pseudomorphic Al overlayer on clean cubic TaN(100)
functional: rev-vdW-DF2
remark: the same calculation in r2SCAN+rVV10 missed its lab check on wetting; depends on the slab's thickness, as the crystal is unstable; includes a change of the substrate itself; a soft, vacancy-free slab, unlike the real crystal
energy per atom to add monolayer 2 from the unstrained bulk metal: 0.09 eV
change in surface energy from the first monolayer, against the bulk metal: 0.03 J/m²